DFT results

At the RPBE + Boltzmann transport with electron-phonon scattering level, BaPd [#63] (lattice constants a < c < b) (remark: the same calculation in r2SCAN missed its lab check; may not be converged) shows a phonon-limited electrical resistivity along a at 295 K of 65.9 μΩ-cm, a b-axis phonon-limited resistivity at 295 K of 54.5 μΩ-cm, a phonon-limited electrical resistivity along c at 295 K of 26.7 μΩ-cm, a phonon-limited resistivity 3/Tr(σ) at 295 K of 42.3 μΩ-cm and an EMFP at 295 K (ρλ product / phonon-limited resistivity) of 24.3 nm.

According to rev-vdW-DF2, Ir(CH2CHCH2)(CO)3* + H* → Ir(CO)3* + CH3CHCH2* on IrAl(110) (Al/Ir termination) (remark: this method missed its lab check; only an estimate, as no saddle converged) has a reaction barrier referenced to the separately adsorbed reactants of 0.77 eV.

At the r2SCAN+rVV10 level, the reaction O-H* + O-Hf(NEtMe)3* → (O)2Hf(NEtMe)2* + HNEtMe (later ligand exchange; following O-H* + Hf(NEtMe)4 → O-Hf(NEtMe)3* + HNEtMe; the grafted Hf is bonded to two O and one OH of the surface) on amorphous HfO2 surface with an OH density of 6.7 nm⁻² (1.19 nm² slab cell) (remark: this method missed its lab check on barriers; one patch of a glass that a learned potential made; other bonds change too) shows an overall energy barrier including desorption (largest rise from any state to a later one) of 1.16 eV.

According to r2SCAN+rVV10//rev-vdW-DF2, the reaction HfCp(NH)* → HfCpN* + H* on Hf/N-terminated HfN(100) (remark: the same calculation in rev-vdW-DF2 missed its lab check; the program warned about an electronic state; the barrier may be too low, as DFT didn't follow the whole path) has a reaction barrier measured from the adsorbed reactant of 1.03 eV.

At the HSE06-D3(BJ)//r2SCAN+rVV10 level, the etch step PF3(g) → F (on 1 In and 1 Zn) + PF2 (on 1 O) (PF3 breaking its P-F bond) on amorphous InGaZnO4 with no adsorbates or capping groups (periodic slab with a lateral area of 1.16 nm²) (remark: not checked against measurements; one patch of a glass that a learned potential made) shows an activation energy Ea with respect to the adsorbed reactant state of 0.46 eV, a saddle-point energy relative to the separated-reactant asymptote of -0.17 eV, an Ea,rev of 1.21 eV and an overall activation energy (maximum energy increase from any state to any subsequent state) of 0.46 eV.

At the transition-state theory on r2SCAN+rVV10 level, the reaction GeH3CH3(g) → GeH2CH3* + H* (dissociative adsorption) at neighbouring atoms of two dimers in one row (bare Si and bare Si) on 2×1-reconstructed clean Si(001) (2.36 nm² slab cell) (remark: this method missed its lab check on barriers) shows a log10[k(800 °C)/s⁻¹], starting from the adsorbed state of 10.9 and a log10[k(1000 °C)/s⁻¹], starting from the adsorbed state of 11.1.

According to DD-PBE0, incorporated water (one molecule, as H2O or two hydroxyls) in amorphous In-Ga-Zn-O with [In]:[Ga]:[Zn] = 3:1:1 (at a site beside a void where it rests at charge 0 as two hydroxyls, with O bonded to In at 2.18 Å, In at 2.25 Å, In at 2.27 Å, and O bonded to In at 2.20 Å, In at 2.21 Å, Fermi level at the conduction band minimum, against water vapour) (remark: a learned potential made the glass; not checked against measurements, and a related check on crystals missed; without dispersion; one site in one model) has a charged-state formation energy (q = 0) of -1.27 eV.

At the scalar-relativistic MP2 level, a free pair of neutral chlorine and xenon atoms (lowest electronic state found, head-on collision, vs. center-of-mass energy) (remark: not checked against measurements) shows an internuclear separation at closest approach for E = 1 eV of 2.331 Å, an internuclear separation at closest approach for E = 3 eV of 2.083 Å, an internuclear separation at closest approach for E = 10 eV of 1.773 Å, an internuclear separation at closest approach for E = 30 eV of 1.471 Å, an internuclear separation at closest approach for E = 100 eV of 1.156 Å and an internuclear separation at closest approach for E = 300 eV of 0.859 Å.

At the ωB97X-D3(BJ) level, gaseous SnCl2(NH3) (name: amminedichlorotin) shows a Hirshfeld charge q(Sn) of 0.35 e, a Hirshfeld charge on each Cl atom of -0.30 e and a Hirshfeld ligand charge q(NH₃) of 0.25 e.

At the ωB97M-V//ωB97X-D3(BJ) level, the gas-phase dissociative electron attachment e⁻ + Mo(vinyl)F5 → MoF5⁻ + C2H3 (remark: not checked against measurements) shows a thermodynamic threshold (T = 0 K) of -2.07 eV.

According to r2SCAN (VASP), yttrium replacing indium at the intrinsic stacking fault on the (111) plane in InP (indium phosphide) [#216] (q = 0, with respect to the same defect in the bulk) (remark: not checked against measurements) has a segregation energy in a hexagonally stacked layer 0.4 Å from the fault centre towards the cation face of -0.096 eV, an E_site (hexagonal stacking, 3.0 Å from the fault midplane toward the anion face) of -0.051 eV, a site energy ΔE in a cubic stacking environment, 3.9 Å from the centre of the planar defect towards the cation-terminated face of -0.053 eV and a site energy ΔE in a cubic stacking environment, 10.7 Å from the centre of the planar defect towards the cation-terminated face of 0.000 eV.

According to HSE06, Ag_i in CuAu-I Ga0.5Al0.5As (alloy with an ordered atomic arrangement) (remark: a lower state may be missing; this method missed its lab check) has a maximum stable charge state, q_max of 1 e.